First-principles data

Task: estimate the DFT-HSE06 result for B11 TiAg (+0.8% uniaxial strain along [110]).
Answer: theoretical band gap 0.00 eV

Q: What does GW (G0W0 from r2SCAN) give for Sn3GeO8 in P-4m2 (-1% biaxial strain in the (110) plane)?
A: The theoretical band gap is 3.20 eV.

Task: estimate the r2SCAN-L result for NiAs-type AlAs in P6_3/mmc, #194 (-2.4% biaxial strain in the (0001) plane).
Answer: theoretical band gap 0.00 eV
In the lab, unstrained AlAs (F-43m) shows a band gap of 2.15 eV (300 K).

Task: estimate the DFT-PBEsol result for rhombohedral KNbO3 (+1% biaxial strain in the (10-10) plane).
Answer: theoretical band gap 2.04 eV

Task: estimate the DFT-HSE06 result for rhombohedral Cd3ZnSTe3 in R3m, #160 (-1.5% biaxial strain in the (11-20) plane).
Answer: theoretical band gap 1.16 eV

Q: What does PBEsol+D3(BJ) give for monoclinic InGa3SbAs3 in Pm, #6?
A: The theoretical band gap is 0.00 eV.

Task: estimate the WC result for InAg4Sn in C2/m.
Answer: theoretical band gap 0.00 eV

Q: What does AM05+U give for tetragonal CuZnHgBTe4 in I-4, #82?
A: The theoretical band gap is 0.50 eV.

Q: What does vdW-DF2 give for monoclinic Zn2Sn2Se3Te in Cm, #8?
A: The theoretical band gap is 0.73 eV.

Task: estimate the DFT (LDA) result for hexagonal Ti6CuTe2 in P-62m, #189.
Answer: theoretical band gap 0.00 eV

Task: estimate the DFT-HSE06 result for BaHfV2O8 in P-3m1.
Answer: theoretical band gap 4.72 eV

Task: estimate the mBJ result for LaYO3 in P-3m1 (at 2.5 GPa).
Answer: theoretical band gap 5.02 eV

Task: estimate the DFT-PBEsol result for AlBN2 in P-4m2 (-4.5% uniaxial strain along [100], other dimensions held).
Answer: theoretical band gap 1.94 eV

Task: estimate the HISS+SOC result for BaMgOPo in P63mc (+3% biaxial strain in the (0001) plane, other dimensions held).
Answer: theoretical band gap 2.01 eV

Q: What does DFT-HSE06 give for triclinic Ir2SnGeTe8 in P-1, #2?
A: The theoretical band gap is 0.00 eV.

Task: estimate the DFT (LDA) result for cubic LiTaOsGe in F-43m, #216.
Answer: theoretical band gap 0.52 eV